{"compound": "bare Ru(0001)", "system": "surface Ru atom (bonded to 9 Ru, and to O and C of the adsorbate; level with the adsorbate-free surface's top heavy atom; one of 3 alike) beside intact adsorbed W(CO)6, coverage 0.99 per nm²", "method": "r2SCAN+rVV10", "remark": "at best metastable, as a reacted form is lower", "Ru-Ru bond length (min) [angstrom]": 2.57, "longest Ru–Ru bond length [angstrom]": 2.76, "ruthenium–oxygen bond distance to the adsorbate [angstrom]": 2.20, "ruthenium–carbon bond distance to the adsorbate [angstrom]": 2.28}